| Crystal | Space group | System | Functional | Remark | Result |
|---|---|---|---|---|---|
| non-crystalline SiO2 with 4.1 surface OH groups per square nanometer | - | reaction O-H* + Ru(EtCp)(dmpd) → O-Ru(EtCp)* + Hdmpd (Ru(EtCp)(dmpd) = (2,4-dimethylpentadienyl)(ethylcyclopentadienyl)ruthenium) at a full inhibitor layer of acetic acid (bound by AcOH + OH* → C2H3O2* + H2O; 3.4 per nm²), 1.45 nm² cell, gas at 10 Pa | transition-state theory on ωB97M-V//r²SCAN+rVV10 | not checked against measurements; crowded by its periodic images; from a constrained structure, not a true saddle; one patch of a glass that a learned potential made; the slab has a lower form; with estimated vibrations | Ea(from adsorbed state, 250 °C) in the Arrhenius rate law 1.78 eV; log10[k(250 °C)/s⁻¹] for the adsorbed precursor state reacting -3.8 |
| gas-phase reaction Ga(NEt2) → Ga(NHEt) + C2H4 | - | - | CCSD(T)//PBE0-D3(BJ) | not checked against measurements; a lower saddle may have been missed | ΔH^‡(298 K), single step 275.5 kJ/mol |
| fivefold site of GaF3(01-12) | - | reaction Ga* + 3 F* + 3 HI(g) → Ga vacancy + GaI3(g) + 3 HF(g) at a top Ga atom (originally bonded to 5 F), 2.01 nm² cell | ωB97M-V//r²SCAN+rVV10 | r2SCAN+rVV10 missed its lab check on which materials etch | net reaction energy per atom removed 2.83 eV |
| CH4 on GaN(0001) with 75% of top Ga sites capped by OH and 25% by H2O | - | coverage 0.95 per nm², intact | RPBE-D3//r²SCAN+rVV10 | not checked against measurements; the slab has an unscreened polarization field; the surface is metastable, as it has a lower form | E_slab+ads − E_slab − E_ads,free -0.15 eV |
| amorphous InGaZnO4 cooled from the melt at 3 K/ps | - | Zn atom (bonded to 4 O at 1.97 to 2.05 Å), defect-free, quenched sample 3 | HSE06 on r²SCAN geometries | such values missed their lab check; a learned potential made the glass | ⁶⁷Zn quadrupole coupling C_Q (eQV_zz/h) -17.8 MHz |
| non-crystalline Al2O3 with 7.2 surface OH groups per square nanometer | - | reaction W(CO)6 → W(CO)5* + CO at a full inhibitor layer of aniline (bound by aniline + OH* → C6H6N* + H2O; 4.5 per nm²), less one molecule per cell,, 1.11 nm² cell | r²SCAN+rVV10 | not checked against measurements; one patch of a glass that a learned potential made; the slab has a lower form | reaction energy before product desorption, relative to the separated reactants 2.06 eV; overall energy change of reaction from isolated reactants to isolated products 2.16 eV |
| gaseous AlH2(NCO)⁺ | - | doublet, cation of: dihydrido(isocyanato)aluminium | ωB97X-D3(BJ) | - | zero-point vibrational energy (ZPVE) 0.667 eV; minimum harmonic frequency ω_min 59 cm⁻¹; highest harmonic frequency ω_max 2061 cm⁻¹ |
| amorphous SiO2 capped with amorphous HfO2 | - | O atom (bonded to 1 Si at 1.64 Å and 2 Hf at 2.12 to 2.31 Å; 2.6 Å from the defect's centre; 0.2 Å into the amorphous SiO2 from the interface) at interstitial H (charge -1; 0.5 Å into the amorphous SiO2 from the interface) in a stack | r²SCAN ΔSCF on HSE06 geometries | atoms' shifts narrowly missed their lab check; one small model of the interface; includes a wider rearrangement of the stack; includes this model's interface dipole | O 1s CLS vs. mean BE inside defect-free a-HfO2 0.73 eV |
| unsupported (100) nanosheet comprising 6 cationic layers of antipolar Pbca-HfO2 | - | indexed on a 10.0 × 5.2 × 5.0 Å cell, with 1 NH3 taken up on each face per 26 Å² cell | r²SCAN+rVV10 | not checked against measurements | in-plane surface stress τ in the direction of the 5.04 Å cell vector (positive in tension) -2.35 N/m; surface stress component perpendicular to the 5.04 Å axis (positive in tension) 0.35 N/m; shear surface stress abs(f12) (axis 1 along the 5.04 Å lattice vector) 0.00 N/m |
| reactant complex of the gas-phase reaction Al(CH3CH(CH3)O)(CH3)2 + cyclo[NHSiH2NHSiH2] → Al(cyclo[NSiH2NHSiH2])(CH3)2 + CH3CH(CH3)OH | - | singlet; second reactant: a molecular model of a silazane ring of two Si; surface modeled: silicon nitride | ωB97X-D3(BJ) | a structure keeps a stray imaginary mode | ΔS(298 K, 1 bar) relative to separated reactants -196.9 J/(mol K) |
| Si vacancy close to the interface of a Si0.75Ge0.25 epilayer pseudomorphically strained to Si(001) | - | 3.4 Å into the Si0.75Ge0.25 from interface 1, at a site bonded to 4 Si | HSE06 | one site in one model; this method missed its lab check | isotropic part of the 29Si hyperfine tensor at the atom with the largest spin, charge state +1 -235.8 MHz |
| hydroxylated rutile SnO2(110), with 4.7 terminal OH and 4.7 bridging OH per nm² | - | band of the O-H stretch of weakly hydrogen-bonded OH bonded to Sn (6 modes per cell), 1.3 nm² cell | r²SCAN+rVV10 | such values missed their lab check in r2SCAN+rVV10 | intensity-weighted mean harmonic frequency 3699 cm⁻¹; ω_harm (D in place of H) 2693 cm⁻¹ |
| bare Mo(110) surface | - | reaction InCp → C5H4In* + H* (by C-H scission; InCp = (cyclopentadienyl)indium), 1.12 nm² cell | rev-vdW-DF2//r²SCAN+rVV10 | not checked against measurements | reaction energy before product desorption, relative to the separated reactants -2.98 eV |
| pristine Cu(111) | - | O atom (bonded to Mo) of intact adsorbed MoO2Cl2, coverage 1.14 per nm² | PBEsol ΔSCF on r²SCAN+rVV10 geometries | not checked against measurements; partly dissociated, with a bond stretched by over 18%; at best metastable, as a reacted form is lower | chemical shift of the oxygen 1s binding energy relative to oxygen bonded to molybdenum in MoO2Cl2 vapour, corrected by adding the work function of the adsorbate-free surface -3.55 eV |
| Ta | Im-3m, #229 | free-standing (100) slab, 0.66 nm thick,, 4 atomic layers, 300 K, current along [001], by projection on atomic spheres | r2SCAN | - | fraction of the ballistic conductance carried by layer 1 from the top 34.0 %; fraction of the ballistic conductance carried by layer 2 from the top 16.0 % |
| TiSi2 | Fddd, #70 | free-standing (001) slab, 2.98 nm thick,, with a the shortest axis and c the longest, 14 atomic layers, 300 K, current along [1-10] | PBEsol on rescaled r²SCAN geometries | not checked against measurements | ballistic conductance divided by width (Gb/W) 18.1 G₀/nm; area-specific ballistic conductance G_bal/A 0.471 ×10¹⁵ S/m²; per-area ballistic conductance ratio (G/A)/(G/A)_bulk 0.755; electrical conductivity normalized to the bulk value for the same constant relaxation time 0.561 |
| gas-phase reaction CoCp(CO)(py) → CoCp(CO) + pyridine | - | py: pyridine | a collision-limit estimate on ωB97M(2)//PBE0-D3(BJ) | not checked against measurements; a ground state's spin is unsure | log10 of an upper bound on the high-pressure rate constant in s⁻¹ at 200 °C 10.7; log10 of an upper bound on the high-pressure rate constant in s⁻¹ at 300 °C 11.9; log10 of an upper bound on the high-pressure rate constant in s⁻¹ at 400 °C 12.8 |
| amorphous In-Ga-Zn oxide (In:Ga:Zn = 10:1:1) | - | O atom (bonded to 3 In; 3.59 Å from the defect) at an O vacancy (charge 0; the missing O was bonded to 3 In; nearest metals In at 1.3 Å, In at 1.9 Å, In at 2.5 Å, In at 3.6 Å and In at 3.6 Å) | HSE06 on r²SCAN geometries | such values missed their lab check; a learned potential made the glass; includes a lasting rearrangement of the glass | ¹⁷O quadrupolar coupling constant C_Q 5.02 MHz |
| reaction Ni(iPr-amd)* + H* → Ni* + HiPr-amd* on Ni/Si-terminated NiSi(111) | - | HiPr-amd: N,N'-diisopropylacetamidine, iPr-amd: N,N'-diisopropylacetamidinate | rev-vdW-DF2 | this method puts whole depositions too far uphill | reaction energy for separately adsorbed reactants and products 0.31 eV |
| gas-phase reaction V(NEtMe)4 → V(NHMe)(NEtMe)3 + C2H4 | - | - | r²SCAN-D4//PBE0-D3(BJ) | not checked against measurements | ΔH_298K for the reaction 90.7 kJ/mol |
| elementary step Zn(C2H5)2* → Zn(C2H5)* + C2H5* on Ir(111) at an F precoverage of 11.6 nm⁻² | - | 1.03 nm² cell | RPBE//rev-vdW-DF2 | a reactant or product has no intact minimum; further bonds break past the saddle | saddle-point energy with respect to the gaseous reactant -1.27 eV |
| bare (001)-oriented C54 TiSi2 compared to amorphous SiO2 having 4.1 OH sites per square nanometer | - | initial uptake of tricarbonyl(trimethylenemethane)ruthenium after the inhibitor butanal (100 Pa; a layer with a one-molecule gap in each cell wherever it stays), precursor at 10 Pa | transition-state theory on rev-vdW-DF2//r²SCAN+rVV10 (no better than guessing on published processes) | this method missed its lab check on sticking probabilities; first steps on ideal surfaces, not a film's selectivity; one patch of a glass that a learned potential made; the limits are for a further step that takes 1 s or no time; the reference surface relaxed to a lower form; the slab has a lower form; this approach missed its lab check on selectivity; uptake on TiSi2(001) may be too low | lower bound on log₁₀(r_TiSi2(001)/r_SiO2) at 250 °C -9.9; upper bound on log10(r_TiSi2(001)/r_SiO2) at 250 °C -7.5 |
| formation of SiH3SiH* and SiH3* from SiH3SiHSiH3* on (10-11)-oriented hexagonal MoSi2 with a terminating Si layer | - | - | r²SCAN+rVV10//rev-vdW-DF2 | not checked against measurements; the surface itself rearranges | reaction energy for separately adsorbed reactants and products -1.28 eV |
| Mg3Au | P63/mmc, #194 | r2SCAN structure | r²SCAN with spin–orbit coupling + Boltzmann transport with a constant mean free path | not checked against measurements | [ρ(B) − ρ(0)]/ρ(0) (orbital, B ⊥ J, mean of three axes, Bλ = 100 T nm) 1.5 %; [ρ(B) − ρ(0)]/ρ(0) (orbital, B ⊥ J, mean of three axes, Bλ = 1000 T nm) 40 %; three-axis-averaged longitudinal orbital magnetoresistance at Bλ = 100 T·nm 0.36 %; three-axis-averaged longitudinal orbital magnetoresistance at Bλ = 1000 T·nm 7.7 % |
| SiH3SiH surface species on a CoSi2(111) slab with silicon termination | - | - | r²SCAN+rVV10//rev-vdW-DF2 | the same calculation in rev-vdW-DF2 missed its lab check | formation energy referenced to gas-phase SiH4 and H2 -1.07 eV |
| a free-standing (111) film of 5 cation layers cut from polar orthorhombic (Pca21) Hf0.5Zr0.5O2 | - | polar axis c, Hf and Zr in alternate planes, at -1.5% biaxial strain, with 1 × (OH⁻ added on the positive face and H⁺ added on the negative face) per 44 Å² cell | r²SCAN+rVV10 | not checked against measurements; sensitive to the arrangement of H | vacuum-level shift on going from the negatively to the positively polarised face 0.40 eV; shift in bulk-based ionization potential from the bare-slab value (averaged over both surfaces) -0.64 eV |
| the reaction Mo(NH3)F* → Mo(NH2)F* + H* on Mo/N-terminated β-Mo2N(001) | - | - | harmonic transition-state theory on r²SCAN+rVV10//rev-vdW-DF2 | the same calculation in rev-vdW-DF2 missed its lab check on barriers | log₁₀ of the forward rate constant kf (s⁻¹) at 200 °C 5.6; log₁₀ of the forward rate constant kf (s⁻¹) at 300 °C 6.6; log₁₀ of the forward rate constant kf (s⁻¹) at 400 °C 7.4; lg(k_rev/s⁻¹) at 300 °C, site-normalised, unit coverages -3.1 |
| ferroelectric LiTaO3 | R3c, #161 | Ru_Ta defect | r2SCAN | - | minimum Ru–O interatomic distance in charge state 0 1.90 Å; displacement of Ru from the lattice site in charge state 0 0.04 Å; minimum Ru–O interatomic distance in charge state -1 1.92 Å; displacement of Ru from the lattice site in charge state -1 0.08 Å; minimum Ru–O interatomic distance in charge state -2 2.01 Å; displacement of Ru from the lattice site in charge state -2 0.09 Å |
| diamond cubic Si | Fd-3m | interstitial Si, charge +1, spin 1/2, about C3v symmetry, nucleus: Si with 4 Si at 2.38 to 2.39 Å, 2.79 Å from the atom with the most spin | PBEsol on HSE06 geometries | this charge is never the stable one; the isotropic part lacks core polarization | ²⁹Si isotropic hf coupling (Axx + Ayy + Azz)/3 -93.4 MHz; ²⁹Si anisotropic hyperfine parameter b (with A∥ = a + 2b) 0.00 MHz |
| pristine AlN(10-10) | - | surface Al atom (bonded to 3 N, and to O of the adsorbate; level with the adsorbate-free surface's top heavy atom; Al-N 1.84 to 1.89 Å, Al-adsorbate O 1.83 Å) beside reacted acetic acid (split into C2H3O2 (on Al) and H (on N)), coverage 1.08 per nm² | r²SCAN on r²SCAN+rVV10 geometries | other products may be lower | Al Bader charge (ground state) 2.43 e; net Bader charge of the core-ionized aluminum atom, core-hole charge included 2.77 e |
| P4mm PbTiO3(001) slab between two SrO-terminated SrRuO3(001) electrodes held at the same potential | - | 21 cation planes thick, ending in TiO2, cubic perovskite SrRuO3 strained to fit the film, abrupt single-domain model | LDA on r²SCAN+rVV10 geometries | not checked against measurements; sensitive to spin; carriers spilled into the film in r2SCAN+rVV10, so barriers and fields reflect a pinned band edge, not the interface | out-of-plane electric field E_film (negative if opposed to the polarization P) -3.5 MV/cm |
| gas-phase dissociative electron attachment e⁻ + Rh(chd) → Rh⁻ + chd | - | chd: 1,3-cyclohexadiene | r²SCAN-D4//ωB97X-D3(BJ) | not checked against measurements; an atom's spin-orbit lowering may be too small | thermochemical reaction threshold ΔE(0 K) 1.18 eV |